TlIn₄I₅ (C2/m, no. 12), Cd(In) (site 2 of 2), site fraction 1/12; DD-r²SCANH; theoretical energy separation between the highest filled and lowest empty states: 1.172 eV; net magnetic moment of the simulation cell (spin only): 1 μ_B; largest local spin magnetic moment μ_spin: 0.498 μ_B
wurtzite GaAs (P6₃mc, no. 186), Ti(Ga), site fraction 1/24; HSE; theoretical energy separation between the highest filled and lowest empty states: 1.542 eV; net magnetic moment of the simulation cell (spin only): 1 μ_B; largest local spin magnetic moment μ_spin: 0.867 μ_B
Sn₂S₃Te, two-dimensional crystal; r²SCAN+SOC; theoretical energy separation between the highest filled and lowest empty states: 0.199 eV
zincblende InSb (F-43m, no. 216), Al(In), site fraction 1/16; r²SCAN; theoretical energy separation between the highest filled and lowest empty states: 0.144 eV